Calculated properties

HSE06 on r²SCAN+rVV10 geometries gives a 6-layer stack of WSe2 in AbA BcB CaC AbA CaC BcB stacking (sites lettered from the bottom, anions in capitals) (remark: not checked against measurements) a contribution of layer 6 from the bottom to the valence band maximum of 3 %, an E_CBM(0.56 Γ→K) − E_vac (top side) of -3.571 eV, a wavefunction weight on layer 1 from the bottom at the conduction band edge E_c of 17 %, a wavefunction weight on layer 2 from the bottom at the conduction band edge E_c of 31 %, a wavefunction weight on layer 3 from the bottom at the conduction band edge E_c of 25 % and a wavefunction weight on layer 4 from the bottom at the conduction band edge E_c of 14 %.